Relaxed structures from a DFT study of the recoil ejection of AlF from the surface of initially bare Al(110), then modified (added F: 2.2 per nm²)

They can include metastable forms, forms that only their symmetry keeps from distorting, and reference structures, such as a clean host or a free molecule. Many lattices were held, and may come from another functional. Learned potentials proposed many of the starting structures, and made any amorphous part.

A slab (64 Al and 2 F atoms), relaxed in r2SCAN with the first 24 atoms held:
66
Lattice="11.281 0 0 0 7.9769 0 0 0 25.6" pbc="T T F"
Al 1.41 1.994 2
Al 4.23 1.994 2
Al 7.051 1.994 2
Al 9.871 1.994 2
Al 1.41 5.983 2
Al 4.23 5.983 2
Al 7.051 5.983 2
Al 9.871 5.983 2
Al 0 0 3.41
Al 2.82 0 3.41
Al 5.641 0 3.41
Al 8.461 0 3.41
Al 0 3.988 3.41
Al 2.82 3.988 3.41
Al 5.641 3.988 3.41
Al 8.461 3.988 3.41
Al 1.41 1.994 4.82
Al 4.23 1.994 4.82
Al 7.051 1.994 4.82
Al 9.871 1.994 4.82
Al 1.41 5.983 4.82
Al 4.23 5.983 4.82
Al 7.051 5.983 4.82
Al 9.871 5.983 4.82
Al 2.824 0 6.242
Al 11.276 0 6.231
Al 2.825 3.988 6.231
Al 11.277 3.988 6.242
Al 5.647 0 6.258
Al 8.459 0 6.252
Al 5.642 3.988 6.252
Al 8.454 3.989 6.258
Al 1.41 1.994 7.709
Al 4.239 2.003 7.728
Al 7.051 1.994 7.747
Al 9.862 1.985 7.728
Al 1.41 5.983 7.709
Al 4.239 5.974 7.728
Al 7.051 5.983 7.747
Al 9.862 5.992 7.728
Al 2.812 0 9.102
Al 8.473 0 9.147
Al 11.271 0 9.113
Al 0.008 3.988 9.101
Al 2.83 3.988 9.113
Al 5.628 3.989 9.147
Al 5.658 0 9.184
Al 8.443 3.989 9.184
Al 1.41 1.994 10.551
Al 4.23 1.959 10.62
Al 9.872 2.03 10.619
Al 9.872 5.947 10.619
Al 1.41 5.983 10.551
Al 4.23 6.018 10.62
Al 7.051 1.995 10.682
Al 7.051 5.983 10.682
Al 0.008 -0.001 11.855
Al 2.762 0 11.856
Al 8.52 0.001 11.877
Al 0.059 3.988 11.855
Al 2.813 3.988 11.855
Al 5.581 3.989 11.878
Al 5.636 0 12.065
Al 8.467 3.989 12.065
F 8.467 3.987 13.738
F 5.634 7.976 13.738
